formula	system	method	remark	result
rutile SnO₂	Sb_Sn–V_Sn pair, charge -2, spin 1/2, about C1 symmetry, nucleus: Sn with 6 O at 2.02 to 2.08 Å, 2.06 Å from the atom with the most spin	r2SCAN on HSE06 geometries	not fully relaxed	net spin within the atom's Voronoi cell -0.007 electrons
gaseous SiCl2(OiPr)	name: dichloro(isopropoxo)silicon	G0W0@ωB97X-D3(BJ)//ωB97X-D3(BJ)	not checked against measurements	EB of occupied level 25 (numbered from the HOMO, degenerate levels grouped) 31.6 eV
a parallel bilayer of WSi2N4 in AbBcBbA BcCaCcB stacking	under a vertical pressure of 1 GPa, sites lettered from the bottom, anions in capitals	rev-vdW-DF2 with spin-orbit coupling	not checked against measurements	VBM at Γ relative to the vacuum level above -5.163 eV; fraction of the VBM probability density in layer 1 from the bottom 93 %; fraction of the VBM probability density in layer 2 from the bottom 7 %; K-point conduction-band minimum (CBM) measured from the upper-surface vacuum level -3.311 eV; layer 1 character of the conduction-band minimum (bottom layer = 1) 0.00 %; layer 2 character of the conduction-band minimum (bottom layer = 1) 100 %
bilayer of H-MoSTe (Te-Mo-S from the bottom) on H-MoSTe (S-Mo-Te from the bottom) in AbA AcA stacking	sites lettered from the bottom, anions in capitals	r2SCAN+rVV10	not checked against measurements	ΔE_tot w.r.t. AbA BaB stacking 76.56 meV per unit cell; vertical separation between the closest atomic planes of neighboring layers 4.235 Å
the aqueous equilibrium [Ga(C10H12N2O8)]⁻ + H2O ⇌ [Ga(C10H12N2O8)(OH)]²⁻ + H⁺	ligand, in any protonation state: ethylenediaminetetraacetate	r2SCAN-D4/SMD//B3LYP-D4 with 12 explicit outer waters	the same calculation in ωB97M-V/SMD missed its lab check; the method's mean absolute error on like measurements is 2.6 log units; a structure keeps a stray imaginary mode	−log Ka at 25 °C 3.1
amorphous oxide of In and Zn in the atomic ratio 1:2	In atom (bonded to 5 O at 2.09 to 2.22 Å) (the lower in coupling of 2 such), defect-free, quenched sample 7	r²SCAN	such values missed their lab check, which had only other elements; a learned potential made the glass	nuclear quadrupole interaction constant C_Q(¹¹⁵In) 161 MHz; quadrupolar asymmetry 0.27
borophosphosilicate glass with three B and two P to 14 Si (modelled as Si28B6P4O75)	reaction B-O + HBr → B-Br + H-O of one molecule with one B-O bond, lowest found in a search over such bonds	r2SCAN on r2SCAN+rVV10 geometries	barely checked against measurements; the glass is a bond-switching model; probably about 0.2 eV too low, to judge by coupled cluster on molecules; the attacked bond doesn't fully break	energy of the transition state with respect to the separated reactants (free molecule and glass) 0.96 eV
(110) face of germanium capped with hydrogen atoms	reaction GeH3SiH3(g) + H* → SiH3* + GeH4(g) (exchange with a surface group; the two bonds swap partners) at a surface Ge atom, 1.36 nm² cell	rev-vdW-DF2//r2SCAN+rVV10	not checked against measurements	activation barrier relative to the adsorbed state 2.00 eV; TS energy vs. separated reactants 1.77 eV; Eb,rev referenced to the adsorbed products 2.14 eV; ΔE‡_overall, largest rise from any state to a subsequent one, desorption step included 2.00 eV
Si₃N₄ (amorphous, surface NH₂: 4.3 nm⁻², surface NH: 4.3 nm⁻²)	etch step (*N)2(*NH)Si(NH2) + HCl(g) → (*N)2SiCl(NH2)···*NH2 (HCl adding across the Si-N back bond (to *NH)), at the Si that starts bonded to N at 1.71, N at 1.71, N at 1.81 and N at 1.85 Å, 1.16 nm² cell	HSE06-D3(BJ)//r2SCAN+rVV10	not checked against measurements; its edge-sharing tetrahedra may be unusually reactive; one patch of a glass that a learned potential made; one site of one small amorphous model; other bonds change too; the surface is metastable, as it has a lower form	ΔE_rxn from isolated reactants to product -2.31 eV
the aqueous cleavage of the Si-N bond of Si(NH2)2(OH)-NHSiH3 (a cluster model of silicon nitride) by H3PO4	1 further explicit water, etchant at 1 mol/L, associative path	r2SCAN-D4/SMD//B3LYP-D4	this method missed its lab check; no saddle was found, so a constrained structure stands in for it	Gibbs free energy of the fourth transition state (Si-N bond cleavage) relative to the separated reactants at 25 °C -45.7 kJ/mol
an extra Rh atom in amorphous GeO2	charge 0, mean over cells	HSE06 on r2SCAN geometries	not checked against measurements; a learned potential made the glass	Em for migration 10 Å away from the lowest-energy site 1.75 eV
reaction Ru(C6H6)(tmm)* → Ru(CH2C(CH)CH2)(C6H6)* + H* on Ru(0001) precovered with 10.1 H per nm²	1.59 nm² cell, tmm: trimethylenemethane	optB88-vdW//rev-vdW-DF2	the same calculation in rev-vdW-DF2 missed its lab check on clean surfaces' barriers; the search may have missed a lower arrangement of the layer; any barrier to entering the layer is left out	Ea,app (from the gas-phase reactant) -0.78 eV